DFT results

gas-phase reaction Ir(hfac)(CO)2 + NH3 → IrH(hfac)(NH2)(CO)2, hfac: hexafluoroacetylacetonate | ωB97X-D3(BJ) | Hirshfeld stockholder charge of the first reactant's iridium atom 0.10 e | d(N–H) of the reacting bond in the second reactant 1.01 Å | MBO of the reacting N–H bond in reactant 2 1.00 | Hirshfeld (stockholder) charge of nitrogen in the second reactant -0.33 e